evGW0@r2SCAN predicts that trigonal AlAs2In5P4 (P3m1) has a calculated band gap of 1.26 eV.
r²SCAN gives orthorhombic In4P3Sb (Amm2) (-0.75% biaxial strain in the (100) plane) (remark: without LO-TO splitting) a highest-frequency Γ mode without LO–TO splitting of 314 cm-1.
PET-OMat-S (machine-learned potential) gives rhombohedral As2GaIn (R3m) a softest optical mode frequency at q = 0 (negative if unstable) of 36.79 cm-1.
PBEsol predicts that hexagonal AgAlB4 (P6/mmm) has an enthalpy of formation of 0.15 eV per atom.
r2SCAN+rVV10 predicts that Pb3PtS7Te (R3m) has an enthalpy of formation of -0.29 eV per atom.
HSE06 predicts that hexagonal AuRbS (P-6m2) (on the lattice of RbAgS) has a density of states within about 0.2 eV of the Fermi energy of 0.040 states/eV per atom.
PBEsol predicts that monoclinic Ge4MoNb (C2/m) has a softest optical mode frequency at q = 0 (negative if unstable) of 147.1 cm-1.
TASK predicts that rhombohedral Al2As3In3Sb2 (R3m) has a hole effective mass m_h* harmonically averaged over directions of 0.163 m0.
PBEsol predicts that CdHgSe2 (Cm) (-1.5% biaxial strain in the (001) plane) has a ΔE vs. the undeformed cell of 2.329 meV per atom and an average in-plane normal stress (+ tensile, − compressive) of -0.888 GPa.
PBEsol predicts that orthorhombic O4SiSn (Cmmm) (remark: without LO-TO splitting) has a highest-frequency Γ mode without LO–TO splitting of 826 cm-1.
r2SCAN+rVV10 gives trigonal Al2AsSb (P3m1) (+0.5% biaxial strain in the (0001) plane) a mean atomic volume of 26.1 Å^3/atom.
HSE06 gives cubic AuCa2O6Sc (Fm-3m) (remark: doubtful) a hole effective mass m_h* harmonically averaged over directions of 2.142 m0.
HSE06 predicts that tetragonal CoGaNi2 (P4/mmm) (remark: doubtful) has a softest optical mode frequency at q = 0 (negative if unstable) of 179.9 cm-1.
MS2 gives Zn3Se2Te (Imm2) an average electron effective mass of 0.11 m0.
PBEsol predicts that ZrSiO4 (I-4m2) has a softest optical mode frequency at q = 0 (negative if unstable) of 152.7 cm-1, a Tr(κ_L)/3 at room temperature of 4.811 W/(m K), a lattice thermal conductivity κ_⊥ (normal to c) at room temperature of 4.866 W/(m K) and a mean phonon thermal conductivity κ_ph at room temperature, excluding phonon-isotope scattering of 4.825 W/(m K). In the lab, ZrSiO4 (zircon, I41/amd) shows a thermal conductivity of 5.7 W/(m K) (293 K) and a thermal conductivity of 0.0401 W/(cm K) (single crystal, in the basal plane, 318.7 K, natural crystal with some impurity).
SG4 gives cubic Cr2V (Fd-3m) a mean atomic volume of 12.2 Å^3/atom.
GW (G0W0@r2SCAN) predicts that CaMgO2 (P4/nmm) has a calculated band gap of 5.05 eV.
MACE-MPA-0 (machine-learned potential) predicts that tetragonal Cu3LaLuSc (I4/mmm) has an elastic stiffness c44 of 30.55 GPa, a Poisson's ratio ν_H in the Hill approximation of 0.292, an isotropic aggregate V_P of 3.930 km s⁻¹, a polycrystalline shear wave velocity of 2.128 km s⁻¹ and a Θ_D (elastic) of 258.9 K.
HSE06 predicts that rhombohedral GeMg2O6Ti (R3) has a calculated band gap of 5.00 eV.
vdW-DF3-opt1 gives cubic Al2RuZr (F-43m) (remark: doubtful: the gap is so narrow that the bands may be inverted) an average electron effective mass of 0.26 m0.
PBEsol gives tetragonal Ge2Mo5Ti (P-4m2) an elastic stiffness c33 of 435.3 GPa, an elastic stiffness c44 of 114.0 GPa, a Poisson's ratio ν_H in the Hill approximation of 0.273, an isotropic aggregate V_P of 6.566 km s⁻¹, a polycrystalline shear wave velocity of 3.667 km s⁻¹ and a Θ_D (elastic) of 495.6 K.
MACE-MPA-0 (machine-learned potential) gives triclinic BiBr3Cl3CsHg (P1) an enthalpy of formation of -1.17 eV per atom.
TASK gives Zr3TiS8 (R-3m) (at 4 GPa) a calculated lowest direct bandgap of 0.623 eV.
PBEsol predicts that monoclinic CaIn4MgO8 (Pm) has a ⟨ε_∞⟩ of 4.248 and an orientationally averaged refractive index in the long-wavelength limit of 2.061.
PBEsol gives tetragonal BaCuGeSn2 (I4mm) a density of states within about 0.4 eV of the Fermi energy of 0.278 states/eV per atom, a G_VRH of 33.60 GPa, a Young's modulus E in the Hill approximation of 85.13 GPa, an elastic stiffness c11 of 97.22 GPa, an elastic stiffness c12 of 45.59 GPa and an elastic stiffness c13 of 40.91 GPa.
PET-OMAD-S (machine-learned potential) predicts that monoclinic NbTa4W (C2/m) (-0.8% biaxial strain in the (010) plane) has a ΔE vs. the undeformed cell of 1.222 meV per atom and an average in-plane normal stress (+ tensile, − compressive) of -1.388 GPa.
r²SCAN gives HfTiSi2S8 (I-4m2) (-0.75% uniaxial strain along [100]) a cell length c of 7.348 Å, a density ρ of 3.720 g cm⁻³, a mean nearest-neighbor separation of 2.189 Å, a minimum distance from Ti to its nearest neighbors of 2.552 Å, a longest Ti–X distance (X = first-shell neighbor) of 2.604 Å and a mean strain normal to the load axis of 0.138 %.
LDA gives tetragonal PtV6W (I4/mmm) a calculated band gap of 0.00 eV.
PBEsol gives rhombohedral Al2As3In3P2 (R3m) an elastic stiffness c13 of 37.09 GPa, an elastic stiffness c33 of 127.3 GPa, an elastic stiffness c44 of 28.45 GPa, a Poisson's ratio ν_H in the Hill approximation of 0.287, an empirical-model Hv of 4.951 GPa and an isotropic aggregate V_P of 4.898 km s⁻¹.
HSE06 gives Sn2Ge3S2Te3 (Cm) (-0.5% uniaxial strain along [100]) a softest optical mode frequency at q = 0 (negative if unstable) of 34.21 cm-1.
HSE12s gives orthorhombic Ru5Ti (Amm2) a mean atomic volume of 13.5 Å^3/atom.
r²SCAN gives NaRhF6 (R-3) (remark: without LO-TO splitting) a highest-frequency Γ mode without LO–TO splitting of 650 cm-1.